First-principles data

ordered CdHf0.5Zr0.5O3 (Fm-3m, No. 225) was studied in r²SCAN, where its density equals 7.189 g/cm³, its mean distance to the nearest neighbour equals 2.208 Å, its lattice constant a equals 8.171 Å and its mean distance from the Cd site to its 12 nearest neighbours equals 2.889 Å.

When unstrained Cr2As (Cu2Sb type, P4/nmm) is measured, the ordered moment is 0.4 μB (for Cr, site M(I)). Within r²SCAN, the chromium arsenide Cr2As (P4/nmm, No. 129) ((001) biaxial strain, ε = -2%) (remark: doubtful) is found to have a density of states within about 0.4 eV of the Fermi level of 0.710 states/eV per atom and a largest spin moment on one atom of 2.128 μB.

Within LDA, VMoN2 (P-3m1) (-1.5% biaxial strain in the (0001) plane) is found to have a density of states within about 0.2 eV of the Fermi level of 0.447 states/eV per atom and a mean Fermi velocity of 5.227 10⁵ m/s.

Within optB86b-vdW, the titanium rhenium telluride TiReTe4 (P-6m2, No. 187) (at 3 gigapascals) (remark: doubtful) is found to have a density of states at the Fermi level of 0.766 states/eV per atom.